Relaxed structures from a DFT study of the etch step (*O)3SiF + HCl(g) → (*O)2SiClF + *OH (HCl breaking the Si-O back bond) on α-cristobalite SiO2(101) with 4.9 NH2 per nm²

They can include metastable forms, forms that only their symmetry keeps from distorting, and reference structures, such as a clean host or a free molecule. Many lattices were held, and may come from another functional. Learned potentials proposed many of the starting structures, and made any amorphous part.

A slab (1 Cl, 1 F, 23 H, 7 N, 56 O and 32 Si atoms), relaxed in r2SCAN+rVV10 with the first 40 atoms held:
120
Lattice="12.8567 0 0 -2.0524 12.6918 0 0 0 22.5" pbc="T T F"
H 7.08 2.814 6
H 3.353 5.987 6
H -0.375 9.16 6
H 8.755 12.333 6
H 1.73 0.184 6.474
H 10.859 3.357 6.474
H 7.132 6.53 6.474
H 3.405 9.703 6.474
O 5.86 1.102 7.332
O 2.133 4.275 7.332
O 11.262 7.448 7.332
O 7.535 10.621 7.332
Si 6.589 2.542 7.355
Si 2.862 5.715 7.355
Si -0.866 8.888 7.355
Si 8.264 12.061 7.355
Si 2.254 0.295 7.843
O 9.267 0.518 7.774
Si 11.383 3.467 7.843
O 5.539 3.691 7.774
Si 7.656 6.64 7.843
O 1.812 6.864 7.774
Si 3.929 9.813 7.843
O 10.941 10.037 7.774
O 0 2.816 7.898
O 9.129 5.989 7.898
O 5.402 9.162 7.898
O 1.675 12.335 7.898
Si 5.232 0.017 8.345
O 2.383 1.84 8.29
Si 1.505 3.19 8.345
O 11.512 5.013 8.29
Si 10.634 6.363 8.345
O 7.785 8.186 8.29
Si 6.907 9.536 8.345
O 4.058 11.358 8.29
O 7.806 2.577 8.414
O 4.078 5.75 8.414
O 0.351 8.923 8.414
O 9.481 12.096 8.414
Si 5.378 4.893 8.846
Si 10.78 11.24 8.847
Si 9.104 1.716 8.857
O 10.41 2.669 8.868
O 6.681 5.85 8.867
Si 1.651 8.066 8.853
O 2.955 9.022 8.868
O -0.772 12.193 8.868
O 5.234 0.679 9.809
O 1.576 3.814 9.827
O 10.715 6.992 9.825
O 6.844 10.208 9.822
O 5.203 4.298 10.338
O 10.57 10.666 10.342
O 8.912 1.148 10.368
O 1.473 7.49 10.352
O 9.439 5.187 11.229
Si 4.787 0.422 11.336
O 0.36 2.029 11.318
Si 1.042 3.496 11.311
Si 10.195 6.616 11.301
O 5.813 8.382 11.37
Si 6.555 9.815 11.357
O 2.266 11.586 11.513
O -0.028 10.281 11.643
O 3.606 1.459 11.734
O -0.039 4.621 11.705
O 11.064 0.622 11.835
Si 9.598 1.282 11.831
Si 5.822 4.387 11.829
O 3.619 6.988 11.842
Si 2.117 7.589 11.835
O 9.118 7.705 11.776
Si -1.562 10.752 11.785
O 7.308 3.728 11.88
H 6.565 1.529 12.113
O 7.945 9.896 12.154
O 5.611 10.887 12.159
O 6.078 0.713 12.281
O 9.697 2.816 12.314
Si 8.822 4.176 12.329
O 5.939 5.914 12.342
Si 12.564 0.98 12.366
O 2.253 3.589 12.375
O 11.408 6.659 12.361
Si 5.12 7.312 12.372
O 2.223 9.119 12.356
Si 1.398 10.516 12.38
O -1.549 12.261 12.378
Si 3.5 2.664 12.836
O 4.882 3.522 12.813
Si -0.155 5.8 12.82
O 1.183 6.717 12.83
Si 9.096 8.963 12.796
O 10.496 9.78 12.806
O 8.672 0.542 12.944
Si 5.994 11.836 13.408
N -0.173 1.661 13.922
N 8.958 4.898 13.861
H -0.351 2.656 14.038
H 8.791 5.895 13.969
N 5.249 7.933 13.958
N 1.108 10.986 13.986
H 4.81 8.828 14.139
H 0.502 11.785 14.121
F 7.096 11.16 14.336
N 3.205 2.172 14.426
N -0.403 5.136 14.365
N 8.747 8.407 14.365
H 2.257 1.884 14.64
H 7.754 8.319 14.566
H 1.891 11.035 14.621
H 12.306 1.146 14.706
H 8.62 4.399 14.672
H 11.493 5.103 14.684
H 5.033 7.301 14.718
Cl 4.474 11.943 14.771
H 3.893 1.641 14.938
H 0.234 5.356 15.114
H 9.205 8.879 15.132

A slab (1 Cl, 1 F, 23 H, 7 N, 56 O and 32 Si atoms), relaxed in r2SCAN+rVV10 with the first 40 atoms held:
120
Lattice="12.8567 0 0 -2.0524 12.6918 0 0 0 22.5" pbc="T T F"
H 7.08 2.814 6
H 3.353 5.987 6
H -0.375 9.16 6
H 8.755 12.333 6
H 1.73 0.184 6.474
H 10.859 3.357 6.474
H 7.132 6.53 6.474
H 3.405 9.703 6.474
O 5.86 1.102 7.332
O 2.133 4.275 7.332
O 11.262 7.448 7.332
O 7.535 10.621 7.332
Si 6.589 2.542 7.355
Si 2.862 5.715 7.355
Si -0.866 8.888 7.355
Si 8.264 12.061 7.355
Si 2.254 0.295 7.843
O 9.267 0.518 7.774
Si 11.383 3.467 7.843
O 5.539 3.691 7.774
Si 7.656 6.64 7.843
O 1.812 6.864 7.774
Si 3.929 9.813 7.843
O 10.941 10.037 7.774
O 0 2.816 7.898
O 9.129 5.989 7.898
O 5.402 9.162 7.898
O 1.675 12.335 7.898
Si 5.232 0.017 8.345
O 2.383 1.84 8.29
Si 1.505 3.19 8.345
O 11.512 5.013 8.29
Si 10.634 6.363 8.345
O 7.785 8.186 8.29
Si 6.907 9.536 8.345
O 4.058 11.358 8.29
O 7.806 2.577 8.414
O 4.078 5.75 8.414
O 0.351 8.923 8.414
O 9.481 12.096 8.414
Si 9.105 1.721 8.848
Si 5.376 4.893 8.849
O 10.409 2.674 8.866
O 6.681 5.846 8.869
Si 1.648 8.066 8.853
O 2.956 9.017 8.868
Si 10.778 11.238 8.852
O -0.773 12.191 8.867
O 5.286 0.643 9.831
O 1.549 3.831 9.821
O 10.68 7.005 9.82
O 6.923 10.169 9.831
O 8.908 1.15 10.345
O 5.167 4.315 10.349
O 10.557 10.67 10.347
O 1.439 7.498 10.352
Si 4.675 0.397 11.301
O 0.211 2.158 11.335
Si 0.965 3.588 11.3
O 9.306 5.34 11.309
Si 10.084 6.759 11.294
O 5.587 8.485 11.339
Si 6.36 9.905 11.316
O 1.855 11.67 11.317
O 3.653 1.599 11.638
O 9.055 7.951 11.645
O -0.07 4.773 11.653
O 5.317 11.078 11.717
Si 9.499 1.333 11.841
Si 5.763 4.472 11.841
Si -1.699 10.824 11.844
O 3.489 7.012 11.95
Si 2.013 7.66 11.857
O -0.226 10.174 11.908
O 10.968 0.682 11.956
O 7.238 3.838 11.96
O 9.608 2.882 12.285
O 5.842 6.011 12.319
O 2.129 9.206 12.316
O -1.586 12.374 12.295
O 5.878 0.439 12.393
Si 12.489 1.068 12.386
O 2.185 3.63 12.365
Si 8.757 4.258 12.382
O 11.282 6.776 12.376
Si 5.003 7.397 12.388
O 7.567 9.947 12.384
Si 1.276 10.587 12.383
O 8.494 0.546 12.839
Si 3.448 2.717 12.799
Si -0.275 5.905 12.804
Si 8.872 9.078 12.803
Si 5.146 12.29 12.768
O 4.81 3.632 12.875
O 1.035 6.86 12.873
O 10.182 10.03 12.867
N -0.163 1.727 13.946
N 8.953 4.921 13.937
N 1.425 11.256 13.922
N 5.205 8.032 13.96
H -0.371 2.715 14.075
H 8.791 5.92 14.056
H 4.877 8.975 14.133
H 1.284 12.247 14.088
H 5.919 3.014 14.228
F 4.963 11.664 14.21
N 3.172 2.005 14.309
N -0.536 5.168 14.316
N 8.623 8.337 14.317
H 2.202 1.914 14.593
H 11.343 5.056 14.572
H 7.651 8.258 14.597
H 12.342 1.198 14.733
H 8.552 4.41 14.713
H 4.952 7.439 14.739
H 1.326 10.711 14.763
H 3.806 2.117 15.085
H 0.021 5.457 15.106
H 9.205 8.614 15.094
Cl 6.543 2.582 15.289

A slab (1 Cl, 1 F, 23 H, 7 N, 56 O and 32 Si atoms), relaxed in r2SCAN+rVV10 with the first 40 atoms held:
120
Lattice="12.8567 0 0 -2.0524 12.6918 0 0 0 22.5" pbc="T T F"
H 7.08 2.814 6
H 3.353 5.987 6
H -0.375 9.16 6
H 8.755 12.333 6
H 1.73 0.184 6.474
H 10.859 3.357 6.474
H 7.132 6.53 6.474
H 3.405 9.703 6.474
O 5.86 1.102 7.332
O 2.133 4.275 7.332
O 11.262 7.448 7.332
O 7.535 10.621 7.332
Si 6.589 2.542 7.355
Si 2.862 5.715 7.355
Si -0.866 8.888 7.355
Si 8.264 12.061 7.355
Si 2.254 0.295 7.843
O 9.267 0.518 7.774
Si 11.383 3.467 7.843
O 5.539 3.691 7.774
Si 7.656 6.64 7.843
O 1.812 6.864 7.774
Si 3.929 9.813 7.843
O 10.941 10.037 7.774
O 0 2.816 7.898
O 9.129 5.989 7.898
O 5.402 9.162 7.898
O 1.675 12.335 7.898
Si 5.232 0.017 8.345
O 2.383 1.84 8.29
Si 1.505 3.19 8.345
O 11.512 5.013 8.29
Si 10.634 6.363 8.345
O 7.785 8.186 8.29
Si 6.907 9.536 8.345
O 4.058 11.358 8.29
O 7.806 2.577 8.414
O 4.078 5.75 8.414
O 0.351 8.923 8.414
O 9.481 12.096 8.414
Si 9.104 1.722 8.847
O 10.41 2.672 8.868
Si 5.377 4.892 8.851
O 6.68 5.849 8.866
Si 1.648 8.066 8.853
O 2.956 9.018 8.867
Si 10.778 11.237 8.852
O -0.773 12.19 8.867
O 5.279 0.644 9.831
O 1.544 3.818 9.828
O 10.678 7.012 9.817
O 6.938 10.167 9.83
O 5.179 4.316 10.347
O 10.556 10.669 10.348
O 8.902 1.159 10.352
O 1.438 7.498 10.351
Si 4.652 0.41 11.297
O 0.158 2.164 11.326
Si 0.94 3.581 11.303
O 9.292 5.349 11.291
Si 10.075 6.766 11.288
O 5.562 8.514 11.344
Si 6.366 9.912 11.31
O 1.836 11.68 11.315
O 3.641 1.614 11.638
O -0.083 4.783 11.639
O 9.047 7.959 11.642
O 5.346 11.12 11.677
Si 9.489 1.362 11.843
Si -1.708 10.828 11.847
Si 5.749 4.48 11.854
Si 2.007 7.662 11.857
O -0.235 10.181 11.92
O 10.938 0.68 11.988
O 7.227 3.844 11.973
O 3.484 7.017 11.956
O 9.597 2.903 12.301
O 5.857 6.035 12.292
O 2.122 9.213 12.309
O -1.606 12.381 12.291
O 5.857 0.438 12.39
Si 12.47 1.073 12.394
O 2.136 3.601 12.39
Si 8.74 4.285 12.381
O 11.271 6.781 12.372
Si 5.001 7.404 12.386
O 7.56 9.953 12.39
Si 1.27 10.594 12.383
Si 5.126 12.296 12.743
Si 3.445 2.738 12.803
Si -0.285 5.908 12.796
Si 8.867 9.08 12.806
O 8.451 0.606 12.863
O 4.755 3.693 12.859
O 1.024 6.865 12.87
O 10.172 10.036 12.87
N -0.168 1.728 13.95
N 8.958 4.968 13.923
N 1.434 11.263 13.923
H 8.796 5.967 14.039
N 5.208 8.028 13.963
H -0.369 2.716 14.091
H 4.86 8.963 14.147
H 1.308 12.256 14.088
F 4.972 11.659 14.184
N 3.214 2.002 14.316
N -0.549 5.166 14.306
N 8.613 8.339 14.318
H 8.107 1.567 14.46
H 2.255 1.913 14.631
H 11.328 5.062 14.56
H 7.639 8.255 14.592
H 12.382 1.191 14.749
H 8.596 4.454 14.716
H 4.962 7.422 14.735
H 1.32 10.72 14.763
H 3.856 2.186 15.072
H 0.008 5.45 15.098
H 9.19 8.615 15.098
Cl 7.683 2.146 15.544

A slab (1 Cl, 1 F, 23 H, 7 N, 56 O and 32 Si atoms), relaxed in r2SCAN+rVV10 with the first 40 atoms held:
120
Lattice="12.8567 0 0 -2.0524 12.6918 0 0 0 22.5" pbc="T T F"
H 7.08 2.814 6
H 3.353 5.987 6
H -0.375 9.16 6
H 8.755 12.333 6
H 1.73 0.184 6.474
H 10.859 3.357 6.474
H 7.132 6.53 6.474
H 3.405 9.703 6.474
O 5.86 1.102 7.332
O 2.133 4.275 7.332
O 11.262 7.448 7.332
O 7.535 10.621 7.332
Si 6.589 2.542 7.355
Si 2.862 5.715 7.355
Si -0.866 8.888 7.355
Si 8.264 12.061 7.355
Si 2.254 0.295 7.843
O 9.267 0.518 7.774
Si 11.383 3.467 7.843
O 5.539 3.691 7.774
Si 7.656 6.64 7.843
O 1.812 6.864 7.774
Si 3.929 9.813 7.843
O 10.941 10.037 7.774
O 0 2.816 7.898
O 9.129 5.989 7.898
O 5.402 9.162 7.898
O 1.675 12.335 7.898
Si 5.232 0.017 8.345
O 2.383 1.84 8.29
Si 1.505 3.19 8.345
O 11.512 5.013 8.29
Si 10.634 6.363 8.345
O 7.785 8.186 8.29
Si 6.907 9.536 8.345
O 4.058 11.358 8.29
O 7.806 2.577 8.414
O 4.078 5.75 8.414
O 0.351 8.923 8.414
O 9.481 12.096 8.414
Si 9.105 1.722 8.846
Si 10.78 11.239 8.847
O 10.409 2.674 8.867
Si 5.375 4.892 8.85
O 6.683 5.844 8.866
Si 1.648 8.066 8.851
O 2.956 9.018 8.868
O -0.773 12.193 8.867
O 5.272 0.642 9.832
O 1.55 3.829 9.822
O 10.679 6.989 9.831
O 6.938 10.154 9.844
O 8.908 1.149 10.344
O 5.16 4.31 10.341
O 1.424 7.499 10.347
O 10.567 10.662 10.336
Si 4.659 0.388 11.3
O 0.193 2.15 11.312
Si 0.961 3.574 11.297
O 9.308 5.308 11.31
Si 10.091 6.724 11.304
O 5.608 8.424 11.295
Si 6.355 9.851 11.318
O 1.846 11.657 11.314
O -0.076 4.759 11.65
O 3.64 1.581 11.664
O 9.071 7.913 11.686
O 5.306 11.025 11.721
Si 9.504 1.314 11.838
Si 5.756 4.457 11.839
Si 2.013 7.648 11.847
Si -1.697 10.822 11.833
O 7.229 3.798 11.911
O 3.49 7.008 11.914
O -0.231 10.161 11.926
O 10.97 0.661 11.954
O 9.603 2.855 12.313
O 5.893 6.007 12.281
O 2.129 9.193 12.318
O -1.572 12.374 12.277
O 5.878 0.412 12.378
Si 12.493 1.06 12.373
O 2.163 3.605 12.375
Si 8.731 4.222 12.364
O 11.277 6.743 12.401
Si 5.001 7.358 12.376
O 7.535 9.903 12.429
Si 1.276 10.574 12.385
Si 5.143 12.264 12.729
O 8.496 0.508 12.826
Si 3.458 2.727 12.808
Si -0.263 5.884 12.807
Si 8.868 9.061 12.811
O 10.152 10.05 12.835
O 4.779 3.665 12.858
O 1.039 6.845 12.863
N -0.157 1.716 13.932
N 8.878 4.888 13.931
N 1.451 11.242 13.925
N 5.031 7.913 13.976
H -0.356 2.705 14.068
H 8.493 5.821 14.057
H 1.326 12.234 14.096
H 4.454 8.698 14.245
F 4.955 11.679 14.207
N 3.209 2.006 14.328
N -0.511 5.153 14.325
N 8.611 8.325 14.334
H 5.908 7.92 14.478
H 2.235 1.875 14.584
H 11.38 5.072 14.624
H 12.366 1.182 14.723
H 8.585 4.303 14.703
H 9.44 7.933 14.766
H 1.334 10.695 14.762
H 8.129 8.895 15.022
H 3.759 2.318 15.114
H 0.105 5.376 15.091
H 5.959 10.881 15.509
Cl 6.543 10.278 16.493

A slab (1 Cl, 1 F, 23 H, 7 N, 56 O and 32 Si atoms), relaxed in r2SCAN+rVV10 with the first 40 atoms held:
120
Lattice="12.8567 0 0 -2.0524 12.6918 0 0 0 22.5" pbc="T T F"
H 7.08 2.814 6
H 3.353 5.987 6
H -0.375 9.16 6
H 8.755 12.333 6
H 1.73 0.184 6.474
H 10.859 3.357 6.474
H 7.132 6.53 6.474
H 3.405 9.703 6.474
O 5.86 1.102 7.332
O 2.133 4.275 7.332
O 11.262 7.448 7.332
O 7.535 10.621 7.332
Si 6.589 2.542 7.355
Si 2.862 5.715 7.355
Si -0.866 8.888 7.355
Si 8.264 12.061 7.355
Si 2.254 0.295 7.843
O 9.267 0.518 7.774
Si 11.383 3.467 7.843
O 5.539 3.691 7.774
Si 7.656 6.64 7.843
O 1.812 6.864 7.774
Si 3.929 9.813 7.843
O 10.941 10.037 7.774
O 0 2.816 7.898
O 9.129 5.989 7.898
O 5.402 9.162 7.898
O 1.675 12.335 7.898
Si 5.232 0.017 8.345
O 2.383 1.84 8.29
Si 1.505 3.19 8.345
O 11.512 5.013 8.29
Si 10.634 6.363 8.345
O 7.785 8.186 8.29
Si 6.907 9.536 8.345
O 4.058 11.358 8.29
O 7.806 2.577 8.414
O 4.078 5.75 8.414
O 0.351 8.923 8.414
O 9.481 12.096 8.414
Si 9.106 1.721 8.847
Si 5.375 4.893 8.849
O 10.41 2.675 8.867
O 6.681 5.845 8.869
Si 1.648 8.066 8.853
O 2.956 9.017 8.868
Si 10.778 11.238 8.852
O -0.773 12.191 8.867
O 5.285 0.642 9.832
O 1.548 3.831 9.822
O 10.68 7.004 9.821
O 6.923 10.168 9.832
O 8.908 1.149 10.344
O 5.168 4.316 10.349
O 10.559 10.671 10.348
O 1.438 7.498 10.352
Si 4.674 0.395 11.301
O 0.209 2.156 11.333
Si 0.963 3.586 11.3
O 9.306 5.339 11.307
Si 10.083 6.758 11.294
O 5.585 8.484 11.34
Si 6.36 9.904 11.316
O 1.855 11.667 11.315
O 3.65 1.595 11.639
O 9.054 7.95 11.645
O -0.072 4.771 11.654
O 5.317 11.077 11.718
Si 9.498 1.331 11.84
Si 5.763 4.471 11.841
Si -1.698 10.824 11.845
O 3.488 7.009 11.949
Si 2.012 7.657 11.857
O -0.225 10.175 11.909
O 10.967 0.679 11.957
O 7.238 3.836 11.96
O 9.609 2.88 12.283
O 5.843 6.011 12.319
O 2.129 9.203 12.317
O -1.586 12.374 12.298
O 5.876 0.438 12.393
Si 12.488 1.067 12.386
O 2.183 3.627 12.364
Si 8.758 4.256 12.38
O 11.28 6.774 12.377
Si 5.002 7.395 12.388
O 7.566 9.945 12.385
Si 1.278 10.585 12.383
O 8.493 0.545 12.838
Si 3.448 2.716 12.798
Si -0.276 5.903 12.805
Si 8.873 9.077 12.803
Si 5.145 12.289 12.768
O 4.81 3.63 12.872
O 1.034 6.858 12.872
O 10.182 10.029 12.866
N -0.166 1.726 13.947
N 8.956 4.916 13.936
N 1.429 11.254 13.922
N 5.201 8.029 13.961
H -0.373 2.715 14.074
H 8.792 5.914 14.058
H 4.873 8.972 14.134
H 1.287 12.244 14.092
H 5.946 2.979 14.207
F 4.962 11.665 14.212
N 3.174 2.007 14.31
N -0.535 5.167 14.318
N 8.625 8.338 14.318
H 2.205 1.912 14.594
H 11.345 5.056 14.576
H 7.654 8.259 14.601
H 12.338 1.198 14.734
H 8.56 4.4 14.712
H 4.946 7.435 14.739
H 1.357 10.707 14.763
H 3.806 2.127 15.086
H 0.025 5.453 15.106
H 9.21 8.613 15.093
Cl 6.576 2.543 15.262

A slab (1 Cl, 1 F, 23 H, 7 N, 56 O and 32 Si atoms), relaxed in r2SCAN+rVV10 with the first 40 atoms held:
120
Lattice="12.8567 0 0 -2.0524 12.6918 0 0 0 22.5" pbc="T T F"
H 7.08 2.814 6
H 3.353 5.987 6
H -0.375 9.16 6
H 8.755 12.333 6
H 1.73 0.184 6.474
H 10.859 3.357 6.474
H 7.132 6.53 6.474
H 3.405 9.703 6.474
O 5.86 1.102 7.332
O 2.133 4.275 7.332
O 11.262 7.448 7.332
O 7.535 10.621 7.332
Si 6.589 2.542 7.355
Si 2.862 5.715 7.355
Si -0.866 8.888 7.355
Si 8.264 12.061 7.355
Si 2.254 0.295 7.843
O 9.267 0.518 7.774
Si 11.383 3.467 7.843
O 5.539 3.691 7.774
Si 7.656 6.64 7.843
O 1.812 6.864 7.774
Si 3.929 9.813 7.843
O 10.941 10.037 7.774
O 0 2.816 7.898
O 9.129 5.989 7.898
O 5.402 9.162 7.898
O 1.675 12.335 7.898
Si 5.232 0.017 8.345
O 2.383 1.84 8.29
Si 1.505 3.19 8.345
O 11.512 5.013 8.29
Si 10.634 6.363 8.345
O 7.785 8.186 8.29
Si 6.907 9.536 8.345
O 4.058 11.358 8.29
O 7.806 2.577 8.414
O 4.078 5.75 8.414
O 0.351 8.923 8.414
O 9.481 12.096 8.414
Si 9.104 1.72 8.847
Si 5.376 4.894 8.848
O 10.408 2.67 8.869
O 6.68 5.847 8.866
Si 1.648 8.067 8.854
O 2.955 9.021 8.865
Si 10.777 11.237 8.852
O -0.771 12.189 8.865
O 1.532 3.835 9.82
O 10.668 7.019 9.815
O 6.977 10.151 9.827
O 5.302 0.615 9.85
O 8.88 1.131 10.346
O 5.17 4.315 10.34
O 10.55 10.682 10.349
O 1.442 7.515 10.357
H 5.378 11.913 10.862
Si 4.63 0.491 11.315
O 0.092 2.232 11.32
Si 0.893 3.638 11.285
O 9.164 5.485 11.314
Si 10.025 6.855 11.281
Si 6.322 9.973 11.291
O 5.527 8.57 11.401
O 1.844 11.757 11.423
O 3.58 1.701 11.534
O 5.26 11.186 11.487
O -0.116 4.861 11.589
O 9.049 8.101 11.586
Si 9.465 1.436 11.833
Si -1.73 10.887 11.85
Si 5.716 4.503 11.85
Si 1.982 7.704 11.873
O -0.257 10.242 11.937
O 10.896 0.726 12.016
O 7.189 3.849 11.993
O 3.455 7.053 12.003
O 9.625 3.014 12.126
Si 8.704 4.333 12.348
O 5.832 6.061 12.267
O 2.087 9.255 12.316
O -1.627 12.451 12.251
O 5.792 0.678 12.43
Si 12.432 1.129 12.388
O 2.077 3.655 12.387
O 11.211 6.825 12.378
Si 4.98 7.432 12.412
O 7.495 10.035 12.399
Si 1.244 10.638 12.436
Si 3.391 2.776 12.749
O 4.697 3.735 12.844
Si -0.332 5.957 12.772
Si 8.82 9.177 12.786
O 8.427 0.799 12.898
O 0.971 6.92 12.869
O 10.125 10.137 12.883
Si 6.96 0.641 13.508
N -0.183 1.775 13.946
N 8.933 4.923 13.932
N 5.205 8.007 14.006
N 1.349 11.264 13.997
H -0.355 2.77 14.081
H 8.762 5.915 14.086
N 3.184 1.973 14.236
H 4.881 8.95 14.195
H 1.264 12.261 14.163
N -0.582 5.177 14.268
N 8.577 8.376 14.272
H 2.22 1.862 14.538
F 6.725 1.864 14.498
H 11.298 5.06 14.523
H 7.603 8.279 14.545
H 12.327 1.252 14.739
H 8.542 4.382 14.693
Cl 4.85 11.698 14.71
H 4.919 7.398 14.762
H 1.156 10.717 14.82
H 3.798 2.205 15.002
H -0.026 5.46 15.06
H 9.153 8.634 15.059

A slab (1 Cl, 1 F, 23 H, 7 N, 56 O and 32 Si atoms), relaxed in r2SCAN+rVV10 with the first 40 atoms held:
120
Lattice="12.8567 0 0 -2.0524 12.6918 0 0 0 22.5" pbc="T T F"
H 7.08 2.814 6
H 3.353 5.987 6
H -0.375 9.16 6
H 8.755 12.333 6
H 1.73 0.184 6.474
H 10.859 3.357 6.474
H 7.132 6.53 6.474
H 3.405 9.703 6.474
O 5.86 1.102 7.332
O 2.133 4.275 7.332
O 11.262 7.448 7.332
O 7.535 10.621 7.332
Si 6.589 2.542 7.355
Si 2.862 5.715 7.355
Si -0.866 8.888 7.355
Si 8.264 12.061 7.355
Si 2.254 0.295 7.843
O 9.267 0.518 7.774
Si 11.383 3.467 7.843
O 5.539 3.691 7.774
Si 7.656 6.64 7.843
O 1.812 6.864 7.774
Si 3.929 9.813 7.843
O 10.941 10.037 7.774
O 0 2.816 7.898
O 9.129 5.989 7.898
O 5.402 9.162 7.898
O 1.675 12.335 7.898
Si 5.232 0.017 8.345
O 2.383 1.84 8.29
Si 1.505 3.19 8.345
O 11.512 5.013 8.29
Si 10.634 6.363 8.345
O 7.785 8.186 8.29
Si 6.907 9.536 8.345
O 4.058 11.358 8.29
O 7.806 2.577 8.414
O 4.078 5.75 8.414
O 0.351 8.923 8.414
O 9.481 12.096 8.414
Si 9.104 1.72 8.849
Si 10.777 11.238 8.849
O 10.408 2.673 8.865
Si 5.377 4.892 8.851
O 6.681 5.845 8.866
Si 1.647 8.065 8.854
O 2.955 9.024 8.876
O -0.77 12.188 8.867
O 5.284 0.629 9.843
O 1.542 3.826 9.824
O 10.673 7.004 9.821
O 6.924 10.161 9.829
O 8.902 1.142 10.342
O 5.168 4.311 10.343
O 10.558 10.667 10.342
O 1.441 7.501 10.354
Si 4.669 0.432 11.318
O 0.141 2.169 11.307
Si 0.924 3.584 11.291
O 9.242 5.393 11.32
Si 10.059 6.789 11.294
O 5.694 8.334 11.275
Si 6.334 9.829 11.294
H 4.274 10.663 11.394
O 1.999 11.633 11.404
O 3.537 1.55 11.594
O -0.098 4.787 11.626
O 9.058 8.008 11.628
O 5.16 10.875 11.712
Si 9.491 1.358 11.829
Si -1.7 10.844 11.835
O 7.224 3.784 11.939
Si 5.736 4.408 11.855
O 3.497 7.008 11.939
Si 2.016 7.645 11.86
O -0.213 10.212 11.883
O 10.935 0.664 11.98
O 9.638 2.923 12.213
O 2.123 9.192 12.331
O -1.59 12.398 12.269
O 5.828 0.63 12.428
Si 12.459 1.075 12.375
O 2.118 3.594 12.382
Si 8.728 4.26 12.355
O 5.822 5.933 12.382
O 11.262 6.785 12.375
Si 5.03 7.341 12.372
O 7.527 9.979 12.369
Si 1.279 10.58 12.42
Si 3.398 2.677 12.77
O 4.744 3.576 12.822
Si -0.295 5.906 12.789
Si 8.847 9.127 12.79
O 8.479 0.64 12.869
O 1.026 6.847 12.865
O 10.17 10.069 12.863
Si 7.012 0.598 13.493
N -0.176 1.731 13.934
N 8.906 4.883 13.932
N 5.219 8.059 13.912
H 4.941 9.03 14.003
N 1.348 11.235 13.97
H -0.362 2.724 14.064
H 8.714 5.873 14.071
H 1.294 12.238 14.119
N 3.18 1.924 14.281
N -0.556 5.16 14.298
N 8.594 8.384 14.301
F 6.846 1.888 14.41
H 2.212 1.81 14.569
H 11.323 5.049 14.554
H 7.62 8.302 14.576
H 12.322 1.208 14.722
H 8.514 4.343 14.693
H 4.881 7.538 14.711
H 1.064 10.717 14.786
Cl 4.821 11.74 14.798
H 3.77 2.205 15.05
H 0 5.448 15.089
H 9.175 8.651 15.082

A slab (1 Cl, 1 F, 23 H, 7 N, 56 O and 32 Si atoms), relaxed in r2SCAN+rVV10 with the first 40 atoms held:
120
Lattice="12.8567 0 0 -2.0524 12.6918 0 0 0 22.5" pbc="T T F"
H 7.08 2.814 6
H 3.353 5.987 6
H -0.375 9.16 6
H 8.755 12.333 6
H 1.73 0.184 6.474
H 10.859 3.357 6.474
H 7.132 6.53 6.474
H 3.405 9.703 6.474
O 5.86 1.102 7.332
O 2.133 4.275 7.332
O 11.262 7.448 7.332
O 7.535 10.621 7.332
Si 6.589 2.542 7.355
Si 2.862 5.715 7.355
Si -0.866 8.888 7.355
Si 8.264 12.061 7.355
Si 2.254 0.294 7.843
O 9.266 0.518 7.774
Si 11.383 3.467 7.843
O 5.539 3.691 7.774
Si 7.656 6.64 7.843
O 1.812 6.864 7.774
Si 3.929 9.813 7.843
O 10.942 10.037 7.774
O 0 2.816 7.898
O 9.129 5.989 7.898
O 5.402 9.162 7.898
O 1.675 12.335 7.898
Si 5.232 0.017 8.345
O 2.383 1.84 8.29
Si 1.505 3.19 8.345
O 11.512 5.013 8.29
Si 10.634 6.363 8.345
O 7.785 8.186 8.29
Si 6.907 9.536 8.345
O 4.058 11.358 8.29
O 7.806 2.577 8.414
O 4.078 5.75 8.414
O 0.351 8.923 8.414
O 9.48 12.096 8.414
Si 10.779 11.238 8.848
Si 9.102 1.715 8.861
O 10.409 2.669 8.868
Si 5.378 4.892 8.852
O 6.68 5.851 8.868
Si 1.649 8.066 8.851
O 2.955 9.021 8.87
O -0.773 12.194 8.869
O 5.248 0.658 9.815
O 1.573 3.84 9.817
O 10.718 7.011 9.817
O 6.846 10.219 9.817
O 1.454 7.49 10.349
O 10.582 10.649 10.339
O 8.918 1.141 10.368
O 5.204 4.313 10.354
Si 4.783 0.474 11.338
O 0.396 2.057 11.321
Si 1.05 3.533 11.305
O 9.509 5.194 11.251
Si 10.223 6.641 11.302
O 5.823 8.39 11.358
Si 6.561 9.823 11.351
O 2.219 11.655 11.562
O 3.587 1.514 11.696
O -0.044 4.64 11.716
O -0.027 10.24 11.67
O 11.086 0.662 11.803
Si 9.6 1.285 11.829
Si 5.836 4.417 11.841
O 3.614 7.02 11.805
Si 2.11 7.609 11.823
O 9.133 7.714 11.787
Si -1.549 10.756 11.782
O 7.335 3.826 11.894
O 7.954 9.912 12.144
O 6.106 0.857 12.196
O 5.617 10.886 12.168
Si 12.584 0.994 12.343
O 9.683 2.812 12.333
Si 8.853 4.198 12.344
O 11.451 6.724 12.343
O -1.533 12.276 12.331
O 2.276 3.659 12.353
O 5.913 5.944 12.371
Si 5.103 7.342 12.364
O 2.201 9.134 12.351
Si 1.398 10.546 12.403
Si 3.508 2.708 12.8
O 4.888 3.563 12.847
Si -0.143 5.829 12.82
O 1.206 6.729 12.843
Si 9.101 8.98 12.796
O 10.494 9.809 12.823
O 8.753 0.494 12.967
H 5.979 1.173 13.094
Si 6.038 11.811 13.423
N -0.134 1.649 13.912
N 9.034 4.908 13.884
N 5.193 7.985 13.945
H -0.326 2.639 14.044
H 8.845 5.9 14.003
N 1.256 11.082 14.001
H 4.703 8.856 14.114
H 1.274 12.073 14.206
N 3.296 2.015 14.344
N -0.406 5.175 14.37
N 8.743 8.427 14.368
F 7.08 11.084 14.379
H 2.336 1.744 14.546
H 7.747 8.328 14.548
H 11.473 5.077 14.628
H 12.344 1.119 14.685
H 8.702 4.396 14.69
H 5 7.347 14.707
H 0.704 10.574 14.675
Cl 4.486 12.044 14.726
H 3.685 2.509 15.135
H 0.142 5.521 15.142
H 9.161 8.945 15.129
